When PaTcPO (P4/nmm) is calculated with r2SCAN, the D(E_F) with spin-orbit interaction is 0.50 per eV per atom. When SrY2PdO6 (P2_1/c) is calculated with r2SCAN shifted to the HSE06 gap, the optical absorption edge at 1 μm⁻¹ (direct transitions only) is 3.57 eV, the computed absorption onset relative to the band gap is 0.16 eV, the optical absorption edge at 10 μm⁻¹ (direct transitions only) is 3.76 eV, the α_direct at λ = 589 nm is 0.00 per μm and the ideal solar cell efficiency for a 0.5 μm thick absorber with direct absorption only is 0.9 %. We ran r2SCAN on Sc2ZnGa (P4/mmm) and found that its modulus of elasticity in shear is 51.0 GPa, its E is 127 GPa, its Poisson's ratio is 0.25, its calculated density is 5.05 g/cm³, its bulk modulus is 84.2 GPa and its universal elastic anisotropy (A_U) is 1.8. When ordered CsI0.2Br0.8 (I4/mmm) is calculated with r2SCAN+rVV10, the average net Bader charge per Cs atom is 0.83 e, the average net Bader charge per I atom is -0.79 e and the average net Bader charge per Br atom is -0.84 e.